- amorphous In-Zn-O with In:Zn = 1:1, O atom (of those within 4 Å) whose 1s level changes most at interstitial H (charge -1): LAK on r2SCAN geometries (remark: such values missed their lab check; a learned potential made the glass; some sites may ionize in a larger cell; some sites include a lasting rearrangement of the glass; most sites probably have a lower form) ¹⁷O C_Q magnitude (mean of the 3 sites with 3 In and 1 Zn neighbors) 2.63 MHz
- a-InGaZnO<sub>4</sub> at a low density of 5.24 g/cm³, O atom (of those within 4 Å) whose 1s level changes most at interstitial H (charge -1): LAK on r2SCAN geometries (remark: such values missed their lab check; a learned potential made the glass; some sites aren't minima in HSE06; some sites include a lasting rearrangement of the glass; most sites probably have a lower form) unsigned ¹⁷O QCC (C_Q), avg. of 32 sites 3.70 MHz, 32-site minimum of the magnitude of C_Q = eQV_zz/h for O-17 1.20 MHz, maximum absolute nuclear quadrupole coupling constant C_Q of oxygen-17 among 32 sites 5.39 MHz, spread (1 s.d.) in the absolute value of the nuclear quadrupole coupling constant C_Q of ¹⁷O among 32 sites 1.05 MHz, ¹⁷O C_Q magnitude (mean of the 4 sites with 2 Ga and 1 Zn neighbors) 4.63 MHz, ¹⁷O C_Q magnitude (mean of the 4 sites with 1 Ga and 2 Zn neighbors) 3.73 MHz
- amorphous indium gallium zinc oxide with an atomic ratio of In:Ga:Zn = 1:3:6, hydroxyl's O at interstitial H (charge +1): HSE06 on r2SCAN geometries (remark: such values missed their lab check; a learned potential made the glass; some sites aren't minima in HSE06; some sites include a lasting rearrangement of the glass) unsigned ¹⁷O QCC (C_Q), avg. of 15 sites 5.48 MHz, 15-site minimum of the magnitude of C_Q = eQV_zz/h for O-17 2.67 MHz, maximum absolute nuclear quadrupole coupling constant C_Q of oxygen-17 among 15 sites 7.55 MHz, spread (1 s.d.) in the absolute value of the nuclear quadrupole coupling constant C_Q of ¹⁷O among 15 sites 1.49 MHz, ¹⁷O C_Q magnitude (mean of the 3 sites with 1 Ga and 1 Zn neighbors) 6.54 MHz, ¹⁷O C_Q magnitude (mean of the 3 sites with 1 In and 2 Zn neighbors) 4.56 MHz
- amorphous indium gallium zinc oxide with an atomic ratio of In:Ga:Zn = 2:1:1, O atom (of those within 4 Å) whose 1s level changes most at an O vacancy holding one H (charge +1): LAK on r2SCAN geometries (remark: such values missed their lab check; a learned potential made the glass; some sites include a lasting rearrangement of the glass) ¹⁷O C_Q magnitude (mean of the 4 sites with 3 In and 1 Ga neighbors) 2.24 MHz